Compound  Space group  Case  Theory  Remark  Result
CoCl₂ (bulk)  R-3m  etch reaction CoCl2(s) + 2 H2O(g) → Co(OH)2(g) + 2 HCl(g)  ωB97M-V//r2SCAN+rVV10  only r2SCAN+rVV10 has a lab check's verdict  total reaction energy per atom removed 4.11 eV
gas-phase ligand-exchange reaction PtH₃F₃ + AlH₃ → PtH₄F₂ + AlH₂F  -  -  ωB97X-D3(BJ)  -  newly formed Al–F bond distance in product 2 1.66 Å; Mayer bond order of the new Al-F bond in the second product 1.08; Hirshfeld atomic charge of Al in the second reaction product 0.61 e
(111) face of bare rhodium  -  ordered monolayer of the phosphonic acid C4H11O3P (R-PO(OH)2 → RPO3H* + ½ H2, R = butyl), 3.22 molecules per nm², 1 per cell  rev-vdW-DF2  -  count of tail torsion angles in the gauche state 0 per cell; mean number of surface anchoring bonds 2 per molecule; mean bonding distance between oxygen in the molecule and rhodium in the surface 2.12 Å
initially bare rutile TiO2(110), after replacing 2.6 O per nm² by S  -  1.15 nm² cell  r2SCAN+rVV10  sensitive to the slab's thickness  HOMO level of the slab's upper half relative to vacuum -6.80 eV; lowest empty level of the top half of the slab, measured from vacuum -5.44 eV
F segregant at the N-terminated Ru(0001)/TiN(111) coincidence interface  -  one solute atom per 1.01 nm², matched at 16:13 surface cells, rotated by 13.9°, TiN strained by 0.3% and 0.3%  RPBE  not checked against measurements; an idealized interface, with no sites tried inside the TiN  lowest segregation energy, referenced to a substitutional site in bulk Ru (negative values favour segregation) -2.27 eV
Cu(P(CH3)3)Cp adsorbed on Al-terminated θ-CuAl2(001) precovered with 16.4 H per nm²  -  1.83 nm² cell  optB88-vdW//rev-vdW-DF2  the same calculation in rev-vdW-DF2 missed its lab check on clean surfaces; may include a further rebuilding of the surface  formation energy (against Cu(P(CH3)3)Cp(g)) -0.96 eV; change in adsorption energy relative to the clean surface (positive = weaker binding) 0.97 eV
zincblende indium monophosphide  F4̄3m, No. 216  Ba-on-In substitution, charge -1  r2SCAN + T-matrix  not checked against measurements; the defect's scattering is probably a little low; a charged defect's resonance can depend on the cell's size; rough, as an atom is too loosely held to be harmonic; its structure depends on the supercell's size  minimum resonant phonon-scattering frequency, sharp or broad, from the phase shifts δ(ω) 0.70 THz
gaseous GeCl2(OH2)  -  name: aquadichlorogermanium  binary-encounter-Bethe (BEB) theory on G0W0 levels//ωB97X-D3(BJ)  not checked against measurements  incident electron energy at maximum ionization cross section 67 eV
pristine (0001) facet of hexagonal-phase La₂O₃  -  Si atom (bonded to 2 C and 2 N, and to O of the surface) of intact adsorbed SiMe2(NMe2)2, coverage 0.83 per nm²  PBEsol ΔSCF on r2SCAN+rVV10 geometries  not checked against measurements; a little less sure, as it converged slowly  ΔEb(Si 2p3/2) vs. gas-phase (CH3)2Si[N(CH3)2]2 (Si bonded to 2 N and 2 C) -0.95 eV
AlCl₃(ads) → AlCl₂(ads) + Cl(ads) on Al₃Ti(110) (Al termination, F precoverage 15.0 nm⁻²)  -  1.4 nm² cell  harmonic transition-state theory on rev-vdW-DF2  this method missed its lab check on clean surfaces' barriers; the surface itself rearranges; the layer rearranges into a lower form than its reference; an adsorbed state may be short-lived; the saddle has no imaginary mode on a rigid slab; counts from the reactant's rearranged layer; may include a further rebuilding of the surface; may be too fast, as any rise to the separated fragments isn't counted  log10 of the rate constant of the forward reaction in s⁻¹ at 200 °C 5.9; log10 of the rate constant of the forward reaction in s⁻¹ at 300 °C 7.0; log10 of the rate constant of the forward reaction in s⁻¹ at 400 °C 7.8
GeF₃-NHGe(OH)₃ + H2O reaction (aq, Ge–N cleavage, cluster model of oxidized Ge nitride surface)  -  3 further explicit waters, in pure water, associative path  PBE0-D3(BJ)/SMD//B3LYP-D4  this method missed its lab check; no saddle was found, so a constrained structure stands in for it  Gibbs free energy change at 25 °C from the separated reactants to transition state 1 (Ge-O bond-forming step) 12.9 kJ mol⁻¹
Si₃H₈* dissociation to SiH₃SiHSiH₃* + H* on the (111) face of Si-terminated NiSi₂ carrying 5.2 CH₂CHCH₂ per nm²  -  1.15 nm² cell  harmonic transition-state theory on r2SCAN+rVV10//rev-vdW-DF2  the same calculation in rev-vdW-DF2 missed its lab check on clean surfaces' barriers; the layer has a lower arrangement that the search missed; the surface itself rearranges; the layer rearranges into a lower form than its reference; the search may have missed a lower arrangement of the layer; the barrier may be too low, as DFT didn't follow the whole path  decadic logarithm of the reactive sticking coefficient at 300 °C in the absence of blocking by the layer -11.9
Zr solute at the Σ9(114)[11̄0] STGB in fcc Cu  -  substituting for Cu on the boundary plane, one solute atom per 1.08 nm²  DFT (r2SCAN)  this method missed its lab check  solute segregation energy, referenced to a substitutional site in bulk Cu (negative values favour segregation) -0.04 eV
wurtzite zinc monoxide  -  complex of a Cu-on-Zn substitution and a Ga-on-Zn substitution, in its lowest form at each charge  hybrid DFT (HSE06)  not checked against measurements  donor level (0/+) above Ev 2.33 eV; d(ET − EV)/dp, +1/0 level 3 meV/GPa; pressure coefficient of EC − ε(+1/0) 13 meV/GPa
Si₃H₈* dissociation to SiH₃SiH₂SiH₂* + H* on the (101̄2) face of Si-terminated TaSi₂ carrying 3.9 N(CH₃)₂ per nm²  -  1.53 nm² cell  rev-vdW-DF2  this method missed its lab check on clean surfaces' barriers; an adsorbed state may be short-lived; it may split as it lands; the surface itself rearranges; the layer rearranges into a higher form than its reference, and a lower one may exist  reaction barrier measured from the adsorbed reactant 0.44 eV
a-In-Ga-O (cation ratio In:Ga = 3:1)  -  O atom (bonded to 2 In and 1 Ga at 1.90 to 2.07 Å), defect-free, quenched sample 8  DFT (r2SCAN)  such values missed their lab check; a learned potential made the glass  C_Q(¹⁷O) 4.40 MHz; quadrupolar asymmetry 0.35
bare Ag(111)  -  C atom (in C2H5Zn; bonded to 2 H, C and Zn) of the adsorbed product of the step ZnEt2 → ZnEt* + Et*, coverage 0.87 per nm²  PBEsol ΔSCF on r2SCAN+rVV10 geometries  its lab check passed, but had no case like this; the product may have lower forms  C 1s binding energy (referenced to the Fermi level, calibrated to one measured line) 283.38 eV
bulk GaP (F-43m) in which 3.12% of the phosphorus sites are occupied by selenium (impurity density 7.7×10²⁰ cm⁻³)  -  periodic array of neutral dopants, at the undoped r2SCAN lattice, no spin-orbit coupling  HSE06 on r2SCAN geometries  not checked against measurements  electron Fermi energy (EF − Ec) from the unperturbed host band structure at the same carrier concentration 0.228 eV; electronic density of states at EF from the undoped band structure, rigidly filled with the same number of conduction electrons 5.3e+21 per eV per cm³
ordered Mg₀.₂₅Zn₀.₇₅Se  P4̄3m, No. 215  N interstitial, an ordered alloy  r2SCAN with HSE06 band edges  a lower state may be missing; such peaks were too low in GaN  photoluminescence peak energy for radiative recombination of a valence-band hole with the defect in charge state -1 0.86 eV
first intermediate in the aqueous cleavage of the Ti-N bond of Ti(OH)3-NH2 (a cluster model of the oxidised surface of a nitride of Ti) by HF2⁻  -  3 further explicit waters, etchant at 1 mol/L, a path on which the metal first binds the new group; at this point: with the bond whole and a new group other than water on the metal  ωB97M-V/SMD//B3LYP-D4  -  Ti-N Wiberg bond order (bond to the leaving group) 0.33; Wiberg bond index of the newly formed Ti–F bond 0.63
zincblende gallium monoarsenide  -  complex of a Si-on-Ga substitution and a H interstitial, charge +1, spin 1/2, about C3v symmetry, nucleus: Si with 1 H at 1.54 Å and 3 As at 2.36 Å, part of the defect, 3.4 Å from the atom with the most spin  hybrid DFT (HSE06)  this charge is never the stable one; the isotropic part lacks core polarization  ²⁹Si Fermi contact term -237 MHz; ²⁹Si anisotropic HFCC A_aniso (A∥ = A_iso + 2A_aniso) -27.0 MHz
La_Si defect near the polar-face SiO₂/4H-SiC interface  -  0.9 Å into the 4H-SiC from interface 2, the C face, (000-1), of 4H-SiC against SiO2, at a site bonded to 4 C  HISS  one site in one model; includes a wider rearrangement of the stack  effective correlation energy U_eff at charge state 0 1.27 eV
a-Ga-Zn-O (cation ratio Ga:Zn = 1:1)  -  O atom (bonded to 1 Ga and 3 Zn; to 1 Ga and 2 Zn without the defect; 3.88 Å from the defect) at an O vacancy holding one H (charge -1; as H on metal; the missing O was bonded to 2 Ga and 1 Zn; nearest metals Ga at 1.7 Å, Ga at 2.0 Å, Zn at 2.2 Å, Ga at 3.6 Å and Ga at 3.6 Å)  DFT (r2SCAN)  not checked against measurements; a learned potential made the glass; metals trap two of the electrons; without the cell's charged background, about 0.2 eV higher per unit of positive charge; with the core hole its sign may differ  initial-state ΔBE(O 1s) vs. the O mean in the defect-free film 0.35 eV; ΔEB(O 1s, initial state) with respect to the same site in the defect-free cell 0.41 eV
cuprite red copper oxide  -  Cl-on-O substitution, net spin 1 μB at charge 0 and 0 μB at charge -1, in a metastable form at charge -1  DFT (r2SCAN)  it has rearranged away from the named sites; one charge is never the lowest (negative U); such values missed their lab check  ΔE_rel at q = 0, initial geometry q = -1 0.17 eV; Huang-Rhys parameter for charge state 0, from the relaxed geometry of charge state -1 14; effective mode energy in charge state 0, one-dimensional 0/-1 configuration coordinate 10 meV; ΔE_rel at q = -1, initial geometry q = 0 0.13 eV; Huang-Rhys parameter for charge state -1, from the relaxed geometry of charge state 0 13; effective mode energy in charge state -1, one-dimensional 0/-1 configuration coordinate 7 meV